Simulation summary

formula  space group  theory  formation energy [eV/atom]  experimental value
alpha-alumina  -  DFT-PBEsol  -3.10  formation enthalpy -1675.7 kJ/mol (corundum, single crystal, 298.15 K, combustion calorimetry)
HoRh<sub>2</sub>  #227  PBE+D3  -0.75  -
Ru<sub>2</sub>TiSi  #225  DFT-HSE06  -1.17  -
cubic perovskite potassium manganese fluoride  -  MS2  -2.63  -
smithsonite (zinc carbonate)  #167  vdW-DF-cx  -1.50  formation enthalpy -194.2 kcal/mol (298 K)
α-bismuth oxide  #14  vdW-DF-cx  -1.29  formation enthalpy -577 kJ/mol (298 K)
corundum-type Co<sub>4</sub>Nb<sub>2</sub>O<sub>9</sub>  -  r2SCAN+U  -2.09  -
γ-CuI  F-43m  RPBE  -0.13  formation enthalpy -67.8 kJ/mol (298.15 K)
α-bismuth triborate  -  revPBE+D3  -2.07  -
CeCoIn<sub>5</sub>  #123  B3LYP  -0.29  -
Ba<sub>4</sub>Ge<sub>3</sub>S<sub>9</sub>Cl<sub>2</sub>  #173  r2SCAN+D3  -1.64  -
iridium diselenide  #62  DFT-r2SCAN  -0.42  -